Simulation summary

Q: What does DFT (r2SCAN) give for tetragonal Zr$_{2}$NiN$_{2}$ in I4/mmm, no. 139?
A: The mean Ni Bader volume is 14.5 Å³, the mean Zr Bader volume is 11.7 Å³ and the mean N Bader volume is 11.3 Å³.

Task: estimate the DFT (r2SCAN) result for cubic RhRuMgGe in F$\bar{4}$3m, no. 216.
Answer: mean Mg Bader volume 4.7 Å³, mean Ru Bader volume 18.4 Å³, mean Rh Bader volume 18.3 Å³ and mean Ge Bader volume 13.6 Å³

Task: estimate the DFT (r2SCAN) result for monoclinic AlAu$_{3}$Cu in C2/m, no. 12.
Answer: mean Cu Bader volume 11.4 Å³, mean Au Bader volume 20.7 Å³ and mean Al Bader volume 6.9 Å³

Q: What does DFT (r2SCAN) give for Pd3Bi2Se2 in C2/m?
A: The mean Pd Bader volume is 18.3 Å³, the mean Bi Bader volume is 25.4 Å³ and the mean Se Bader volume is 25.1 Å³.

Task: estimate the r²SCAN+rVV10 result for monoclinic CsSbSe$_{2}$ in P2$_{1}$/c, no. 14.
Answer: mean Cs Bader volume 38.3 Å³, mean Sb Bader volume 27.4 Å³ and mean Se Bader volume 37.5 Å³

Q: What does DFT (r2SCAN) give for La3Ce2PuN6 in C2/m?
A: The mean La Bader volume is 20.1 Å³, the mean Ce Bader volume is 17.8 Å³, the mean Pu Bader volume is 18.2 Å³ and the mean N Bader volume is 15.2 Å³.

Task: estimate the r²SCAN+U result for orthorhombic PuRbBr$_{3}$ in Pnma, no. 62.
Answer: mean Rb Bader volume 29.0 Å³, mean Pu Bader volume 25.6 Å³ and mean Br Bader volume 40.5 Å³

Task: estimate the DFT (r2SCAN) result for monoclinic Ti$_{2}$K$_{6}$O$_{7}$ in P2$_{1}$/c, no. 14.
Answer: mean K Bader volume 20.8 Å³, mean Ti Bader volume 8.4 Å³ and mean O Bader volume 20.0 Å³

Q: What does r²SCAN+U give for monoclinic GeV$_{3}$O$_{9}$ in Cc, no. 9?
A: The mean Ge Bader volume is 6.0 Å³, the mean V Bader volume is 8.0 Å³ and the mean O Bader volume is 16.8 Å³.

Task: estimate the DFT (r2SCAN) result for SrMoON2 in Pmc21.
Answer: mean Sr Bader volume 16.2 Å³, mean Mo Bader volume 10.3 Å³, mean O Bader volume 13.4 Å³ and mean N Bader volume 14.2 Å³

Task: estimate the DFT (r2SCAN) result for ScGe in Pnma.
Answer: mean Sc Bader volume 12.1 Å³ and mean Ge Bader volume 26.0 Å³

Q: What does DFT (r2SCAN) give for tetragonal Ni$_{5}$Ti$_{4}$Mg in P4/mmm, no. 123?
A: The mean Mg Bader volume is 6.0 Å³, the mean Ti Bader volume is 9.9 Å³ and the mean Ni Bader volume is 18.0 Å³.

Q: What does DFT (r2SCAN) give for tetragonal Pd$_{2}$SrAs$_{2}$ in I4/mmm, no. 139?
A: The mean Sr Bader volume is 18.2 Å³, the mean Pd Bader volume is 19.5 Å³ and the mean As Bader volume is 21.1 Å³.

Q: What does DFT (r2SCAN) give for rhombohedral Sn$_{2}$Pd$_{4}$MgLi in R$\bar{3}$m, no. 166?
A: The mean Li Bader volume is 3.4 Å³, the mean Mg Bader volume is 5.4 Å³, the mean Pd Bader volume is 20.9 Å³ and the mean Sn Bader volume is 18.6 Å³.

Task: estimate the DFT (r2SCAN) result for tetragonal ScLaCa$_{2}$ in P4mm, no. 99.
Answer: mean Ca Bader volume 25.5 Å³, mean La Bader volume 47.8 Å³ and mean Sc Bader volume 47.4 Å³

Q: What does r²SCAN+rVV10 give for monoclinic PaSr$_{2}$Li$_{3}$Se$_{6}$ in C2/m, no. 12?
A: The mean Li Bader volume is 4.2 Å³, the mean Sr Bader volume is 19.0 Å³, the mean Pa Bader volume is 19.8 Å³ and the mean Se Bader volume is 39.0 Å³.

Q: What does r²SCAN+rVV10 give for triclinic C$_{19}$H$_{17}$NO$_{3}$ in P$\bar{1}$, no. 2?
A: The mean C Bader volume is 9.7 Å³, the mean H Bader volume is 6.4 Å³, the mean O Bader volume is 16.7 Å³ and the mean N Bader volume is 13.3 Å³.

Q: What does r²SCAN+rVV10 give for triclinic C$_{13}$H$_{17}$NO$_{3}$ in P$\bar{1}$, no. 2?
A: The mean C Bader volume is 8.9 Å³, the mean H Bader volume is 5.9 Å³, the mean O Bader volume is 16.9 Å³ and the mean N Bader volume is 12.9 Å³.

Q: What does DFT (r2SCAN) give for LaScSe2 in R3m?
A: The mean La Bader volume is 25.5 Å³, the mean Sc Bader volume is 11.7 Å³ and the mean Se Bader volume is 30.3 Å³.

Task: estimate the DFT (r2SCAN) result for orthorhombic In$_{4}$Au$_{4}$Ca$_{3}$ in Immm, no. 71.
Answer: mean Ca Bader volume 14.9 Å³, mean Au Bader volume 31.3 Å³ and mean In Bader volume 23.1 Å³

Task: estimate the DFT (r2SCAN) result for Zr8Co2Pt in C2/m.
Answer: mean Zr Bader volume 18.1 Å³, mean Co Bader volume 22.5 Å³ and mean Pt Bader volume 31.2 Å³

Task: estimate the DFT (r2SCAN) result for PbMgZnF6 in P-31c.
Answer: mean Pb Bader volume 22.2 Å³, mean Mg Bader volume 4.5 Å³, mean Zn Bader volume 8.6 Å³ and mean F Bader volume 15.3 Å³

Q: What does r²SCAN+rVV10 give for triclinic C$_{16}$H$_{17}$ClN$_{2}$O$_{3}$ in P$\bar{1}$, no. 2?
A: The mean C Bader volume is 9.4 Å³, the mean H Bader volume is 5.6 Å³, the mean O Bader volume is 16.2 Å³, the mean N Bader volume is 13.3 Å³ and the mean Cl Bader volume is 29.7 Å³.

Task: estimate the DFT (r2SCAN) result for orthorhombic Pd$_{6}$NiTi$_{2}$ in Fmmm, no. 69.
Answer: mean Ti Bader volume 9.1 Å³, mean Ni Bader volume 11.9 Å³ and mean Pd Bader volume 16.7 Å³

Q: What does r²SCAN+rVV10 give for tetragonal BiGa$_{2}$La in P4/mmm, no. 123?
A: The mean La Bader volume is 22.5 Å³, the mean Ga Bader volume is 22.8 Å³ and the mean Bi Bader volume is 31.1 Å³.

Q: What does r²SCAN+rVV10 give for triclinic CuC$_{3}$N$_{7}$H$_{4}$ in P$\bar{1}$, no. 2?
A: The mean Cu Bader volume is 10.5 Å³, the mean C Bader volume is 9.5 Å³, the mean N Bader volume is 13.6 Å³ and the mean H Bader volume is 5.8 Å³.

Task: estimate the r²SCAN+rVV10 result for SrBr2 in Pnma.
Answer: mean Sr Bader volume 19.5 Å³ and mean Br Bader volume 40.4 Å³

Q: What does DFT (r2SCAN) give for tetragonal RhHf$_{2}$ in I4/mmm, no. 139?
A: The mean Hf Bader volume is 16.4 Å³ and the mean Rh Bader volume is 21.9 Å³.

Q: What does r²SCAN+U give for rhombohedral CeScB$_{2}$O$_{6}$ in R$\bar{3}$, no. 148?
A: The mean Ce Bader volume is 17.9 Å³, the mean Sc Bader volume is 8.3 Å³, the mean B Bader volume is 1.6 Å³ and the mean O Bader volume is 14.5 Å³.

Task: estimate the DFT (r2SCAN) result for RbBa2ReN4 in P21.
Answer: mean Rb Bader volume 24.4 Å³, mean Ba Bader volume 26.3 Å³, mean Re Bader volume 13.3 Å³ and mean N Bader volume 18.7 Å³

Task: estimate the DFT (r2SCAN) result for tetragonal AlZn$_{7}$ in I4/mmm, no. 139.
Answer: mean Zn Bader volume 14.9 Å³ and mean Al Bader volume 12.6 Å³

Task: estimate the DFT (r2SCAN) result for tetragonal IrOsRbP$_{2}$ in I$\bar{4}$m2, no. 119.
Answer: mean Rb Bader volume 26.3 Å³, mean Os Bader volume 19.1 Å³, mean Ir Bader volume 19.9 Å³ and mean P Bader volume 21.1 Å³